Calculated properties

Calculations on conduction electrons in WO(P2O7) (space group Pnma, no. 62) with r2SCAN+SOC yield a thermopower S with 1e+18 carriers/cm³ at room temperature of -711 uV/K, a thermopower S with 1e+19 carriers/cm³ at room temperature of -513 uV/K, a thermopower S with 1e+20 carriers/cm³ at room temperature of -316 uV/K and a thermopower S with 1e+21 carriers/cm³ at room temperature of -122 uV/K.
Calculations on AgScSeS (space group R3m, no. 160) with DFT (r2SCAN) (remark: signs depend on the cell's orientation) yield an electro-optic tensor element r22 of -2.54 pm/V, an electro-optic tensor element r33 of 0.63 pm/V, an electro-optic tensor element r51 of -0.27 pm/V and an electro-optic tensor element r13 of -0.14 pm/V.